Computed values

NbF4 [I4/mmm], sheet, 1 layer; HSE06+D3(BJ); DOS within ~0.2 eV of E_F: 0.269 states/eV per atom
CaPtGe [P-62m]; r²SCAN; unit cell dimension a: 7.082 Å; c: 4.032 Å; D_calc: 8.756 g/cm³; mean nearest-neighbour (NN) spacing: 2.765 Å; shortest interatomic distance: 2.683 Å
PtZn3 [Pmmn], (100) surface, 4.4 Å film; HSE; DOS within ~0.2 eV of E_F: 0.297 states/eV per atom
Zr4Ta2Si5 [C2/m]; MACE-MPA-0 (machine-learned potential); volume per atom: 19 Å³/atom
Sr3SSe2(0 1 0) [Immm], 9.2 Å thick film; HSE; valence band maximum below the vacuum level: 5.0 eV
ZrPdNiSn [F-43m], (110) surface, 9.1 Å film; DFT-LDA (remark: doubtful: it includes the strain energy of another functional's geometry); surface energy γ: 1.6 J m⁻²
Pt7Ni [Fm-3m], Co substituting for Ni, 1 in 4; MACE-MPA-0 (machine-learned potential); substitutional energy: 0.0 eV
InSbSSe2, neutral selenium vacancy (V_Se) (next to 3 Sb) in a sheet, periodic cell with 35 atoms; r²SCAN; vertical distance between the top and bottom atoms: 6.774 Å; average outward displacement of the defect's nearest neighbors: -0.199 Å; maximum atomic displacement in the host lattice: 0.317 Å